Q: What does DFT-HSE06 give for monoclinic Ba2CdMgSe6Zn2 (space group C2/m) (under biaxial strain of +1.6% in the (010) plane, other dimensions fixed)?
A: The calculated Eg is 2.79 eV.

Task: estimate the DFT-r2SCAN result for tetragonal PRu2SiSr (space group I4mm).
Answer: cell parameter a 4.144 Å, length of lattice vector c 10.49 Å, ρ 6.434 g/cc, mean nearest-neighbor separation 2.524 Å and average distance from P to its 4 nearest neighbors 2.321 Å

Task: estimate the DFT-HSE06 result for tetragonal CGe2Pb2Sn (space group I-4m2).
Answer: formation enthalpy 0.74 eV atom⁻¹

Task: estimate the SevenNet-l3i5+D3(BJ) (machine-learned potential) result for BiRhI6 (space group C2).
Answer: V/N 37.2 Å³/atom

Task: estimate the DFT-r2SCAN result for monoclinic Cd3HgTe6Zn2 (space group Cm).
Answer: lowest zone-center optical phonon frequency (negative if imaginary) 23.62 cm⁻¹

Task: estimate the vdW-DF2 result for rhombohedral C2KO6Sc (space group R-3).
Answer: lowest zone-center optical phonon frequency (negative if imaginary) 115.0 cm⁻¹

Task: estimate the DFT-HSE06 result for rhombohedral CdO7Zn6 (space group R3m).
Answer: calculated Eg 1.64 eV

Task: estimate the CHGNet 0.3.0+D3(BJ) (machine-learned potential) result for tetragonal niobium nitride (space group I4_1md) ((001) biaxial strain, ε = -1.2%).
Answer: strain energy per atom 5.009 meV/atom and direction-averaged in-plane stress σip (positive for tension) -6.347 GPa

Q: What does r²SCAN-L give for orthorhombic CaCu2O3 (space group Cmmm)?
A: The V/N is 11.9 Å³/atom.

Q: What does DFT-r2SCAN give for tetragonal Ni6WZn (space group P4/mmm) ((001) biaxial strain, ε = +1%)?
A: The lowest zone-center optical phonon frequency (negative if imaginary) is 136.7 cm⁻¹.

Task: estimate the DFT (LDA) result for cubic ScYZn2 (space group Fm-3m).
Answer: V/N 19.1 Å³/atom

Task: estimate the vdW-DF-C09 result for trigonal MgO8Zn7 (space group P3m1) ((0001) biaxial strain, ε = +3%).
Answer: calculated direct band gap 1.197 eV